A Zn atom (bonded to 5 O; 3.56 Å from the defect) at an O vacancy holding one H (charge -1; as H on metal; the missing O was bonded to 2 In, 1 Ga and 1 Zn; nearest metals Zn at 1.7 Å, Ga at 1.7 Å, In at 2.0 Å, In at 2.3 Å and Zn at 3.2 Å) in a-InGaZnO4 model prepared by cooling at 3 K/ps was studied in LAK on r²SCAN geometries (remark: such values missed their lab check; a learned potential made the glass; it may ionize in a larger cell; metals trap two of the electrons, and in HSE06 such forms are almost never as stable as charge +1), where its ⁶⁷Zn quadrupole coupling C_Q (eQV_zz/h) equals 13.4 MHz.